* KInS (Pnma): PET-OMAD-S (machine-learned potential) volume per atom 27.0 Å^3/atom